Simulation summary

- amorphous InGaZnO4 of low density (5.24 g/cm³), O atom (of a hydroxyl; neighbours Zn at 1.90 Å (which has 4 O), In at 2.14 Å (5 O); H at 0.972 Å; 0.97 Å from the defect) at interstitial H (charge +1; as a hydroxyl; nearest metals Zn at 2.5 Å, In at 2.7 Å, Zn at 3.0 Å, Zn at 3.1 Å and Ga at 3.4 Å), 1 eV broadening, energy scale calibrated to ZnO's measured peak: r²SCAN with a full core hole (remark: not checked against measurements; a learned potential made the glass; includes a lasting rearrangement of the glass) σ<sub>peak</sub> (O K-edge absorption, 1st of 2 peaks) 1.38 Mb, σ<sub>peak</sub> (O K-edge, 2nd of 2 peaks) 0.43 Mb
- amorphous Ga-Zn mixed oxide with a molar Ga-to-Zn ratio of 5:1, O atom (of a hydroxyl; neighbours Zn at 1.98 Å (which has 5 O), Ga at 2.11 Å (5 O), Ga at 2.18 Å (5 O); H at 0.969 Å; 0.97 Å from the defect) at interstitial H (charge +1; as a hydroxyl; nearest metals Ga at 2.4 Å, Zn at 2.4 Å, Ga at 2.6 Å, Ga at 3.1 Å and Ga at 3.2 Å), broadening = 1 eV, energy calibrated to expt. ZnO peak: r²SCAN with half a core hole (remark: not checked against measurements; a learned potential made the glass) σ<sub>peak</sub> (O K-edge absorption, 1st of 2 peaks) 1.30 Mb, σ<sub>peak</sub> (O K-edge, 2nd of 2 peaks) 1.06 Mb
- amorphous Ga-Zn mixed oxide with a molar Ga-to-Zn ratio of 1:1, O atom (of a hydroxyl; neighbours Zn at 1.96 Å (which has 4 O), Zn at 2.04 Å (4 O), Zn at 2.12 Å (4 O); H at 0.979 Å; 0.98 Å from the defect) at interstitial H (charge +1; as a hydroxyl; nearest metals Zn at 2.4 Å, Zn at 2.4 Å, Zn at 2.6 Å, Ga at 2.7 Å and Zn at 2.7 Å), broadening = 1 eV, energy calibrated to expt. ZnO peak: r²SCAN with a full core hole (remark: not checked against measurements; a learned potential made the glass; includes a lasting rearrangement of the glass) σ<sub>peak</sub> (O K-edge absorption, 1st of 3 peaks) 1.33 Mb, σ<sub>peak</sub> (O K-edge, 2nd of 3 peaks) 1.30 Mb, O K-edge XAS peak height (absolute cross section, 3rd of 3 peaks) 0.50 Mb
- amorphous Ga-Zn mixed oxide with a molar Ga-to-Zn ratio of 1:2, O atom (neighbours Ga at 1.83 Å (which has 4 O), Ga at 1.83 Å (4 O), Ga at 2.08 Å (5 O)), defect-free, melt-quenched sample 1, broadened by 1 eV, energy scale aligned to the experimental peak of ZnO: LAK with a full core hole on r²SCAN geometries (remark: not checked against measurements; a learned potential made the glass) σ<sub>peak</sub> (O K-edge absorption, 1st of 3 peaks) 1.15 Mb, σ<sub>peak</sub> (O K-edge, 2nd of 3 peaks) 0.68 Mb, O K-edge XAS peak height (absolute cross section, 3rd of 3 peaks) 0.65 Mb
- amorphous In-Ga mixed oxide with a molar In-to-Ga ratio of 1:2, O atom (neighbours Ga at 1.85 Å (which has 5 O), Ga at 1.85 Å (4 O), Ga at 1.98 Å (5 O)), defect-free, melt-quenched sample 2, broadened by 1 eV, energy scale aligned to the experimental peak of ZnO: r²SCAN with a full core hole (remark: not checked against measurements; a learned potential made the glass) σ<sub>peak</sub> (O K-edge absorption, 1st of 3 peaks) 1.23 Mb, σ<sub>peak</sub> (O K-edge, 2nd of 3 peaks) 1.03 Mb, O K-edge XAS peak height (absolute cross section, 3rd of 3 peaks) 0.69 Mb
- amorphous InGaZnO_x (In/Ga/Zn molar ratio 5/1/6), O atom (neighbours Zn at 1.98 Å (which has 5 O), Zn at 2.02 Å (4 O), In at 2.20 Å (6 O), In at 2.33 Å (5 O)), defect-free, melt-quenched sample 5, broadened by 1 eV, energy scale aligned to the experimental peak of ZnO: LAK with a full core hole on r²SCAN geometries (remark: not checked against measurements; a learned potential made the glass) σ<sub>peak</sub> (O K-edge absorption, 1st of 3 peaks) 1.25 Mb, σ<sub>peak</sub> (O K-edge, 2nd of 3 peaks) 0.78 Mb, O K-edge XAS peak height (absolute cross section, 3rd of 3 peaks) 0.40 Mb
- amorphous InGaZnO_x (In/Ga/Zn molar ratio 1/2/1), O atom (neighbours Ga at 1.85 Å (which has 4 O), Ga at 1.92 Å (5 O), In at 2.06 Å (4 O)), defect-free, melt-quenched sample 6, broadened by 1 eV, energy scale aligned to the experimental peak of ZnO: LAK with a full core hole on r²SCAN geometries (remark: not checked against measurements; a learned potential made the glass) σ<sub>peak</sub> (O K-edge absorption, 1st of 3 peaks) 1.25 Mb, σ<sub>peak</sub> (O K-edge, 2nd of 3 peaks) 0.94 Mb, O K-edge XAS peak height (absolute cross section, 3rd of 3 peaks) 0.52 Mb
- amorphous In-Zn mixed oxide with a molar In-to-Zn ratio of 1:2, O atom (neighbours Zn at 1.99 Å (which has 4 O), In at 2.09 Å (6 O), In at 2.11 Å (5 O), In at 2.43 Å (6 O)), defect-free, melt-quenched sample 7, broadened by 1 eV, energy scale aligned to the experimental peak of ZnO: r²SCAN with half a core hole (remark: not checked against measurements; a learned potential made the glass) σ<sub>peak</sub> (O K-edge absorption, 1st of 3 peaks) 0.77 Mb, σ<sub>peak</sub> (O K-edge, 2nd of 3 peaks) 1.08 Mb, O K-edge XAS peak height (absolute cross section, 3rd of 3 peaks) 0.48 Mb